PBEsol predicts that random substitution of carbon by sulfur in TaC (Fm-3m, no. 225) (C-site fraction 24%, overall site fraction 12.0/100) has an RMS atomic displacement from lattice sites of 0.23 Å and a largest principal strain against the perfect crystal at equal volume (in any cell, uncertain by up to 2 points) of 1.1 %.